Computed values

At the DD-RSH-CAM level, a Pd dopant on a Si site in sinoite (Si2ON2) shows a shortest Pd–O bond length, q = -4 of 2.03 Å and a palladium displacement from the lattice site in the -4 charge state of 0.84 Å.

At the r²SCAN level, Pd at an interstitial site in A-type La2O3 shows a shortest Pd–O bond length, q = +4 of 2.09 Å, a shortest Pd–O bond length, q = +3 of 2.11 Å, a shortest Pd–O bond length, q = +2 of 2.06 Å, a shortest Pd–O bond length, q = +1 of 2.29 Å and a shortest Pd–O bond length, q = 0 of 2.09 Å.

At the DD-RSH-CAM level, a Pd dopant on a Zr site in polar orthorhombic ZrO2 shows a shortest Pd–O bond length, q = +2 of 1.91 Å, a palladium displacement from the lattice site in the +2 charge state of 0.54 Å, a shortest Pd–O bond length, q = +1 of 1.93 Å, a palladium displacement from the lattice site in the +1 charge state of 0.41 Å, a shortest Pd–O bond length, q = 0 of 1.95 Å and a palladium displacement from the lattice site in the 0 charge state of 0.35 Å.

At the DD-RSH-CAM level, a Pd dopant on an Al site in sapphire (Al2O3) shows a shortest Pd–O bond length, q = -2 of 2.06 Å, a palladium displacement from the lattice site in the -2 charge state of 0.28 Å, a shortest Pd–O bond length, q = -3 of 2.09 Å and a palladium displacement from the lattice site in the -3 charge state of 0.85 Å.